First-principles data

PBEsol on r²SCAN geometries run on an extra Rh atom in amorphous ZnSnO3, Fermi level at mid-gap (remark: not checked against measurements; a learned potential made the glass) finished: energetically favoured charge state = 3 e